Computed values

## gas-phase dissociative electron attachment e⁻ + SiH3(Me-amd) → SiH2(Me-amd) + H⁻, Me-amd: N,N'-dimethylacetamidinato
B2GP-PLYP-D3(BJ)//ωB97X-D3(BJ) results
remark: not checked against measurements
minimum energy thermochemically required for the reaction at 0 K: 3.29 eV

## gas-phase dissociative electron attachment e⁻ + InMe → In⁻ + CH3
PBE0-D3(BJ)//ωB97X-D3(BJ) results
remark: not checked against measurements; an atom's spin-orbit lowering may be too small
minimum energy thermochemically required for the reaction at 0 K: 1.77 eV

## gas-phase dissociative electron attachment e⁻ + In(CH2tBu)Cl2 → In(CH2tBu)Cl + Cl⁻
ωB97M-V//ωB97X-D3(BJ) results
remark: not checked against measurements
minimum energy thermochemically required for the reaction at 0 K: 0.41 eV

## gas-phase dissociative electron attachment e⁻ + Zn(tBu) → Zn + tBu⁻
PBE0-D3(BJ)//ωB97X-D3(BJ) results
remark: not checked against measurements
minimum energy thermochemically required for the reaction at 0 K: 0.47 eV

## the gas-phase dissociative electron attachment e⁻ + InHEt2 → InEt2⁻ + H
ωB97M-V//ωB97X-D3(BJ) results
remark: not checked against measurements
minimum energy thermochemically required for the reaction at 0 K: 1.75 eV

## dissociative (e,2e) ionization of gas-phase SiCl2(C2H4) to C2H4⁺ and neutral SiCl2
B2GP-PLYP-D3(BJ)//ωB97X-D3(BJ) results
remark: not checked against measurements
minimum energy thermochemically required for the reaction at 0 K: 11.22 eV

## gas-phase dissociative ionization e⁻ + GaCl2(SMe) → GaCl2⁺ + SMe + 2 e⁻
CCSD(T)//ωB97X-D3(BJ) results
remark: not checked against measurements
minimum energy thermochemically required for the reaction at 0 K: 11.46 eV

## gas-phase dissociative electron attachment e⁻ + TeCl(NMe2) → Te(NMe2) + Cl⁻
ωB97M-V//ωB97X-D3(BJ) results
remark: not checked against measurements
minimum energy thermochemically required for the reaction at 0 K: -0.84 eV

## the gas-phase dissociative ionization e⁻ + InCl3(py) → InCl3 + pyridine⁺ + 2 e⁻, py: pyridine
ωB97M-V//ωB97X-D3(BJ) results
remark: not checked against measurements
minimum energy thermochemically required for the reaction at 0 K: 10.53 eV

## gas-phase DEA channel Pd(OAc) + e⁻ → Pd⁻ + OAc
B2GP-PLYP-D3(BJ)//ωB97X-D3(BJ) results
remark: not checked against measurements
minimum energy thermochemically required for the reaction at 0 K: 2.33 eV

## gas-phase reaction e + WF4Cl2 → WF3Cl2 + F⁺ + 2e
PBE0-D3(BJ)//ωB97X-D3(BJ) results
remark: not checked against measurements
minimum energy thermochemically required for the reaction at 0 K: 21.74 eV

## Cl⁻ + TaCl4(PH3)⁺ ion-pair channel of gas-phase TaCl5(PH3) under electron impact
PBE0-D3(BJ)//ωB97X-D3(BJ) results
remark: not checked against measurements
minimum energy thermochemically required for the reaction at 0 K: 6.91 eV

## gas-phase dissociative ionization e⁻ + MoO(Me-amd) → MoO⁺ + Me-amd + 2 e⁻, Me-amd: N,N'-dimethylacetamidinato
CCSD(T)//ωB97X-D3(BJ) results
remark: not checked against measurements; some of this molecule's thresholds have a large triples correction; a ground state's spin is unsure
minimum energy thermochemically required for the reaction at 0 K: 12.11 eV

## gas-phase dissociative ionization e⁻ + ZrCl3(Me-amd) → ZrCl2(Me-amd)⁺ + Cl + 2 e⁻, Me-amd: N,N'-dimethylacetamidinato
PBE0-D3(BJ)//ωB97X-D3(BJ) results
remark: not checked against measurements
minimum energy thermochemically required for the reaction at 0 K: 10.52 eV

## H⁻ + SiH2(SH)⁺ ion-pair channel of gas-phase SiH3(SH) under electron impact
CCSD(T)//ωB97X-D3(BJ) results
remark: not checked against measurements
minimum energy thermochemically required for the reaction at 0 K: 10.39 eV

## gas-phase reaction e + TaCl3 → TaCl2 + Cl⁺ + 2e
ωB97M-V//ωB97X-D3(BJ) results
remark: not checked against measurements; a ground state's spin is unsure; spin-contaminated
minimum energy thermochemically required for the reaction at 0 K: 17.95 eV